Task: estimate the PBEsol result for a P_C center (site 1 of 8) in NbSi3C4 (space group Pm) (site fraction 1/16).
Answer: density of states within about 0.4 eV of the Fermi energy 0.209 states/eV per atom

Q: What does r2SCAN+D3(BJ)-ATM give for the (11-20) surface of MgCdS2 (space group R3m) (4.1 Å film)?
A: The E_vac − E_VBM is 6.5 eV.

Q: What does LDA give for Bi4S5Se (space group C2/m) (remark: doubtful: it includes the strain energy of another functional's geometry)?
A: The ΔHf is -0.3 eV/atom.

Q: What does PBEsol give for a neutral O_i center in Ag3BrI2 (space group Cm) (30-atom supercell, referenced to the pure elements)?
A: The formation energy E_f is 0.8 eV.